At the DFT (r2SCAN) level, O12P4Rb2Sr [I-4, #82] shows an electron effective mass of 0.53 m₀.

At the r2SCAN+U level, CrF6Rb2Tl [Fm-3m, #225] shows an electron effective mass of 11.00 m₀.

According to DFT (r2SCAN), AsFO4Zr [C2/m, #12] has an electron effective mass of 1.80 m₀.

According to r2SCAN+U, Cs2CoTeO6 [C2/m] has an electron effective mass of 8.20 m₀.

At the DFT (r2SCAN) level, Cs2HgPu3O12 [C2/m] shows an electron effective mass of 11.00 m₀.

According to r2SCAN+rVV10, Bi4P6S18 [P21/c, #14] has an electron effective mass of 0.77 m₀.

At the r2SCAN+U level, F7Mn6O5 [P1, #1] shows an electron effective mass of 5.60 m₀.

At the DFT (r2SCAN) level, Cl6InLiMg [P-31c, #163] shows an electron effective mass of 0.98 m₀.

According to r2SCAN+rVV10, Se3Sn2Te [Pm, #6] has an electron effective mass of 0.39 m₀.

At the DFT (r2SCAN) level, RbTl2NpF8 [I-4m2] shows an electron effective mass of 17.00 m₀.

According to r2SCAN+rVV10, C5H3Ag2N3O5 [P21/c, #14] has an electron effective mass of 39.00 m₀.

According to r2SCAN+rVV10, Cs2MgCd2Te4 [C2/m] has an electron effective mass of 0.55 m₀.

At the DFT (r2SCAN) level, Cs3Al2F9 [P63/mmc] shows an electron effective mass of 0.49 m₀.

At the r2SCAN+rVV10 level, Br4CaZn [Cmcm, #63] shows an electron effective mass of 0.48 m₀.

According to r2SCAN+U+rVV10, Cl9Cr2K3Na [P-3m1, #164] has an electron effective mass of 0.98 m₀.

According to r2SCAN+rVV10, C2H3Cl3 [P21/c, #14] has an electron effective mass of 1.20 m₀.